Compound & Space group & Case & Method & Result \\
\hline
Nb2Mo3S7Se3 & Cm & neutral S-on-Mo antisite (next to 4 S and 2 Se), 45-atom cell & r2SCAN+D3(BJ) & N(E) within ~0.4 eV of E$_F$ 0.347 states/eV per atom \\
ScInCrWO$_8$ & P3m1, #156 & - & r2SCANh & strong-absorption onset (α = 10 μm⁻¹) 3.261 eV; 589 nm reflectivity 13.11 %; n(589 nm) 2.135; extinction coefficient at 589 nm 0.000; n(193 nm) 2.116; extinction coefficient at 193 nm 0.832 \\
TiTaMo$_2$(001) slab & Cmcm, #63 & thickness t = 4.5 Å & DFT (r2SCAN) & theoretical bandgap 0.00 eV \\
La$_4$GeSb & P2$_1$/m, #11 & - & DFT (LDA) & theoretical bandgap 0.00 eV \\